First-principles data

Calculations on tetragonal Cl10Rb4Sn3 in I4/mmm with r²SCAN+rVV10 yield an electron density of states mass of 0.92 m_e, an effective density of conduction states at 300 K of 2.2e+19 per cm³, a distance to the next conduction band of 0.00 eV, a hole mass of 0.18 m_e, a hole density of states mass of 0.40 m_e and an effective density of valence states at 300 K of 6.5e+18 per cm³.